Computed values

## gaseous RhCp(NH3), name: ammine(cyclopentadienyl)rhodium
ωB97X-D3(BJ) results
Rh Hirshfeld charge: 0.10 e
Cp ligand charge (Hirshfeld): -0.31 e
Hirshfeld ligand charge q(NH₃): 0.20 e
Hirshfeld spin density on Rh: 1.59
Hirshfeld spin density on the cyclopentadienyl ligand: 0.36
Hirshfeld spin population ρ_s(NH₃): 0.06

## gaseous Rh(NH2)(chd)⁻, doublet, anion of: amido(1,3-cyclohexadiene)rhodium
ωB97X-D3(BJ) results
Rh Hirshfeld charge: 0.13 e
Hirshfeld group charge q(NH2) of the amido ligand: -0.42 e
Hirshfeld charge on the 1,3-cyclohexadiene ligand: -0.71 e
Hirshfeld spin density on Rh: 0.78
Hirshfeld ρ_spin(NH2): 0.05
Hirshfeld spin population on the 1,3-cyclohexadiene ligand: 0.16

## gaseous Rh(O2CH)⁺, doublet, cation of: (formato)rhodium
ωB97X-D3(BJ) results
Rh Hirshfeld charge: 0.92 e
Hirshfeld charge on the formato ligand: 0.08 e
Hirshfeld spin density on Rh: 0.99
Hirshfeld spin population on the formato ligand: 0.01

## gaseous RhOF2⁻, triplet, anion of: difluorooxorhodium
ωB97X-D3(BJ) results
Rh Hirshfeld charge: 0.36 e
O Hirshfeld charge: -0.46 e
least positive fluorine partial atomic charge (Hirshfeld): -0.47 e
most positive stockholder (Hirshfeld) charge of any F atom: -0.42 e
Hirshfeld spin density on Rh: 1.25
Hirshfeld spin density on O: 0.61

## gaseous RhBr(CO)⁻, doublet, anion of: bromo(carbonyl)rhodium
ωB97X-D3(BJ) results
Rh Hirshfeld charge: -0.11 e
Br Hirshfeld charge: -0.54 e
Hirshfeld partial charge on the carbonyl (CO) ligand: -0.35 e
Hirshfeld spin density on Rh: 1.05
Hirshfeld spin density on Br: 0.01
Hirshfeld spin density on the CO ligand: -0.06

## gaseous RhCp(CO)(N2)⁺, doublet, cation of: carbonyl(cyclopentadienyl)(dinitrogen)rhodium
ωB97X-D3(BJ) results
Rh Hirshfeld charge: 0.40 e
Cp ligand charge (Hirshfeld): 0.35 e
Hirshfeld partial charge on the carbonyl (CO) ligand: 0.12 e
Hirshfeld charge on the dinitrogen ligand: 0.14 e
Hirshfeld spin density on Rh: 0.59
Hirshfeld spin density on the cyclopentadienyl ligand: 0.31

## gaseous Rh(SiH3)⁺, doublet, rearranged, cation of: (silyl)rhodium
ωB97X-D3(BJ) results
Rh Hirshfeld charge: 0.53 e
Hirshfeld spin density on Rh: 0.98